{"compound": "ZnCr2Se4", "space_group": "Fd-3m", "method": "HSE06 fit to orders, Monte Carlo", "Curie temperature T_C from exchange parameters fitted to HSE06 energies of magnetic configurations [K]": 92}
{"compound": "spinel CdCr2S4", "space_group": "Fd-3m", "method": "HSE06 fit to orders, Monte Carlo", "Curie temperature T_C from exchange parameters fitted to HSE06 energies of magnetic configurations [K]": 134, "lab value": "Curie temperature = 86 K (spinel)"}
{"compound": "double perovskite Ba₂CoReO₆", "system": "transition: Curie", "method": "HSE06 fit to orders, Monte Carlo", "Curie temperature T_C from exchange parameters fitted to HSE06 energies of magnetic configurations [K]": 41}
{"compound": "MgCr₂Se₄", "space_group": "Fd3̄m", "method": "HSE06 fit to orders, Monte Carlo", "Curie temperature T_C from exchange parameters fitted to HSE06 energies of magnetic configurations [K]": 132}